compound & system & functional & remark & result \\
\hline
CH$_3$C(CH$_3$)O adsorbed on the N/Ti-terminated TiN(100) surface & - & RPBE//rev-vdW-DF2 & the same calculation in rev-vdW-DF2 missed its lab check & adsorption energy (negative if bound) 0.02 eV; formation energy (against CH4(g), H2O(g) and H2(g)) 3.20 eV \\
wurtzite GaN alloyed with Zn and Ti at 8.33% and 8.33% of the cation sites, respectively & (0001) growth plane, 0% biaxial strain, one quasi-random Ga$_{40}$Zn$_4$Ti$_4$N$_{48}$ simulation cell, free of domain walls & LDA & the same calculation in r2SCAN+rVV10 missed its lab check & piezoelectric constant d33,f of a clamped film (along its normal) 2.62 pm/V \\
HfO$_2$ on InGaZnO$_4$ (both amorphous) & model's 5 O atoms bonded to one Ga, one In and one Zn in the amorphous InGaZnO4 in a stack & PBEsol on HSE06 geometries & atoms' shifts narrowly missed their lab check; one small model of the interface & mean initial-state O 1s binding-energy shift (relative to the mean line inside the amorphous InGaZnO4) -0.38 eV; lowest initial-state O 1s binding-energy shift (relative to the mean line inside the amorphous InGaZnO4) -0.72 eV; highest initial-state O 1s binding-energy shift (relative to the mean line inside the amorphous InGaZnO4) 0.00 eV \\
anatase (titanium(IV) oxide) & interstitial ruthenium (Ru$_\text{i}$) & r2SCAN with HSE06 band edges & a lower state may be missing; less sure for a partly filled d or f shell; the host's gap is unsure & transition level above valence band (+3/+2) 2.40 eV; transition level below conduction band (+3/+2) 1.23 eV; transition level above valence band (+2/0) 3.32 eV; transition level below conduction band (+2/0) 0.32 eV \\
low-cristobalite SiO$_2$(101) (single-silanol coverage: 4.9 nm⁻²) & band of the bend of OH bonded to Si (the 3rd highest in wavenumber of 3 such; 3 modes per cell) at the reacting site before the step Hf-O-H* + ZrCl4 → Hf-O-ZrCl3* + HCl (earlier: HfCl4 binds at O-H and loses Cl as HCl, then H2O replaces the grafted group's Cl with OH, releasing HCl (three times)), 1.6 nm² surface cell & rev-vdW-DF2 & such values missed their lab check in r2SCAN+rVV10; less sure, as it couples to atoms that were held & harmonic wavenumber (intensity-weighted mean) 887 cm-1 \\
zinc-blende GeSi & yttrium-for-silicon substitution (Y$_\text{Si}$), ordered structure, charge state +1, off-center Y, free-carrier scattering neglected, defect concentration 1 × 10²⁰ cm⁻³ & HSE06 (partly with r2SCAN force constants) + T-matrix and Boltzmann transport & the same calculation in r2SCAN missed its lab check on dopants that give free carriers; rough, as its electronic state depends on the k-points; the real, disordered material conducts heat much less well & lattice thermal conductivity at 300 K (with only the defect's mass change) 78.3 W/(m K); lattice thermal conductivity at 300 K (with only the defect's force-constant change) 34.3 W/(m K) \\
amorphous Si3N4 with 4.3 NH2 and 4.3 NH per nm² & etch step (*N)3Si(NH2) + HF(g) + HF(g) → (*N)2SiF(NH2) + *NH + HF(g) (HF breaking the Si-N back bond, with a second HF as the proton's relay), at a site where one Si atom starts bonded to N at 1.73, N at 1.73, N at 1.79, N at 1.79 Å, 1.16 nm² cell & transition-state theory on HSE06-D3(BJ)//r2SCAN+rVV10 & r2SCAN+rVV10 missed its lab check on barriers; a higher saddle may lie on the way; its edge-sharing tetrahedra may be unusually reactive; one patch of a glass that a learned potential made; one site of one small amorphous model; the saddle may be that of another motion; the surface is metastable, as it has a lower form & log10 of the rate constant of crossing the barrier in s⁻¹ (from the adsorbed state, 25 °C) -0.9; log10 of the rate constant of crossing the barrier in s⁻¹ (from the adsorbed state, 250 °C) 4.9; log10 of the rate constant of crossing the barrier in s⁻¹ (from the adsorbed state, 600 °C) 8.0 \\
an O vacancy with added 2 F near the interface of Al2O3 on GaN(0001) & 0.8 Å into the amorphous Al2O3 from interface 1, the Ga face, (0001), of GaN against Al2O3 & HSE06 & one site in one model; shallow levels aren't counted & stable charge across the gap of GaN 0.00 e \\
the gas-phase reaction SbH2(nPr) → SbH + C3H8 & - & r2SCAN-D4//PBE0-D3(BJ) & not checked against measurements & reaction enthalpy at 298 K 61.2 kJ/mol \\
gallium mononitride (GaN) & antimony-for-gallium substitution (Sb$_\text{Ga}$), charge +1, spin 1/2, about C3v symmetry, nucleus: N with 3 Ga at 1.97 Å and 1 Sb at 2.07 Å, 3.44 Å from the atom with the most spin, mean of 3 alike & r2SCAN on HSE06 geometries & - & quadrupole coupling eQVzz/h of ¹⁴N 1.04 MHz; net spin on the atom (in its Voronoi cell) 0.137 electrons \\
gas-phase reaction Ti(NMe2)3(StBu) → Ti(NMe2)3 + StBu & - & ωB97M-V//PBE0-D3(BJ) & not checked against measurements; unsure, as CCSD(T) disagrees & bond dissociation enthalpy at 298 K 319.7 kJ/mol; Gibbs energy of reaction at 298 K and 1 bar 262 kJ/mol; Gibbs energy of reaction at 500 K and 1 bar 221 kJ/mol; Gibbs energy of reaction at 700 K and 1 bar 181 kJ/mol \\
N(Si)2(Ga) dangling-bond defect near the interfaces of Si$_3$N$_4$ with the polar faces of GaN & 1.5 Å into the amorphous Si3N4 from interface 1, the Ga face, (0001), of GaN against Si3N4, total charge 0, reaction: N-H + H′2 → N-H′ + HH′ & r2SCAN & one path at one site in one model; not checked against measurements & forward barrier 1.45 eV; reverse barrier 1.45 eV; reaction energy (final less initial state) 0.00 eV \\
rutile magnesium difluoride & sulfur-for-fluorine substitution (S$_\text{F}$) & DD-RSH-CAM & this method missed its lab check on levels & zero phonon line (hole capture at charge -1) 9.09 eV; relaxation energy (hole capture at charge -1) 2.11 eV; mean phonon energy (hole capture at charge -1) 49 meV; lower bound on the Huang Rhys factor (hole capture at charge -1) 43.1; classical barrier to nonradiative capture (hole capture at charge -1) 5.77 eV; emission peak if radiative (hole capture at charge -1) 6.98 eV \\
the gas-phase reaction TeCl(NiPr2) → TeCl + NiPr2 & - & PBE0-D3(BJ) & not checked against measurements; spin-orbit coupling is treated only roughly & bond dissociation enthalpy at 298 K 189.7 kJ/mol; reaction entropy at 298 K and 1 bar 176 J/(mol K) \\
monoclinic hafnium(IV) oxide & complex formed by a tin-for-hafnium substitution and a vacancy on the oxygen sublattice (Sn$_\text{Hf}$–V$_\text{O}$), 3-fold Hf-coordinated O site, mean distance 2.08 Å, total magnetic moment 1 μB for q = -1 and 0 μB for q = -2 & HISS & - & mass-weighted displacement ΔQ between the charge states (-1/-2) 2.16 amu^½ Å; largest displacement of an atom between the charge states (-1/-2) 0.15 Å \\
rhombohedral barium metatitanate & strontium-for-titanium substitution (Sr$_\text{Ti}$) & r2SCAN with HSE06 band edges + a polaron self-interaction correction & such peaks were too low in GaN & emission peak if radiative (electron capture at charge -1) 2.07 eV \\